1. sigma-5 (210)[001] symmetric tilt grain boundary in fcc Rh with Ta impurity, on a Rh site at a distance of 2.8 Å from the grain boundary plane, 1 solute atom per 0.81 nm² of boundary: r2SCAN meta-GGA (remark: this method missed its lab check) segregation energy relative to a substitutional site in bulk Rh (negative = favorable segregation) -0.10 eV